First-principles data

Task: estimate the r²SCAN result for Sn$_{5}$Sb$_{2}$Te$_{8}$ in I4/mmm, #139.
Answer: bulk modulus 43 GPa